Q: What does r2SCAN meta-GGA give for vacancy-assisted calcium migration in ruthenium aluminide (RuAl) [Pm-3m] (substitutional on the Ru site, paired with V_Ru) (remark: not checked against measurements; an upper bound; activation energies built on it missed their lab check)?
A: The migration barrier (in all three dimensions) is 2.28 eV and the top of the highest hop in which the guest moves (above the lowest guest-vacancy pair) is 0.88 eV.

Q: What does PBEsol on HSE06 geometries give for an O vacancy with added N (charge 0; spin moment 1 μB; 1.8 Å into the amorphous SiO2 from the interface; nearest its centre are N at 0.0 Å, Si at 1.7 Å and In at 2.1 Å) in a stack of amorphous SiO2 on amorphous InGaZnO4 (model 2) (remark: atoms' shifts narrowly missed their lab check; one small model of the interface)?
A: The initial-state Si 2p binding-energy shift caused by the defect (one atom 3.4 Å from the defect's centre, the lower in value of 2 sorts there) is -0.01 eV, the initial-state Si 2p binding-energy shift caused by the defect (one atom 3.4 Å from the defect's centre, the higher in value of 2 sorts there) is 0.10 eV, the initial-state Si 2p binding-energy shift caused by the defect (one atom 3.5 Å from the defect's centre) is 0.01 eV and the initial-state O 1s binding-energy shift caused by the defect (one atom 3.8 Å from the defect's centre) is 0.04 eV.

Task: estimate the HSE06-D3(BJ)//r²SCAN+rVV10 result for the ligand transfer F* + Hacac → acac* + HF, which hands acac to a top In atom (originally bonded to 3 O and 3 F) on fluorinated (111) surface of cubic bixbyite In2O3, 3.4 F atoms/nm² (1.78 nm² supercell) (remark: not checked against measurements).
Answer: energy of the most strongly bound state found (relative to the separated reactants) -1.48 eV

Q: What does HSE06-D3(BJ)//r²SCAN+rVV10 give for the reaction O-ZnMe* + H2O → O-Zn(OH)* + CH4 (co-reactant's ligand exchange; following O-H* + ZnMe2 → O-ZnMe* + CH4; the grafted Zn is bonded to one O and two OH of the surface) on β-phase Ga2O3(010) surface after hydroxylation, with areal densities of 5.8 nm⁻² for terminal OH and 5.8 nm⁻² for bridging OH (1.37 nm² supercell) (remark: not checked against measurements)?
A: The adsorption energy before reaction (negative if bound) is -0.77 eV, the reaction energy (from the separated reactants to the separated products) is 0.17 eV, the reaction energy (from the separated reactants to the separated products, at the best site found) is -0.99 eV, the reaction energy (from the separated reactants to the adsorbed products, before desorption) is -0.12 eV and the desorption energy of the gaseous product is 0.28 eV.